First-principles data

hexagonal CuRbTe in P63/mmc by DFT-PBEsol => CBM effective mass 0.10 m₀
MgBeSi2As4 in I-4 by GLLB-SC => CBM effective mass 0.39 m₀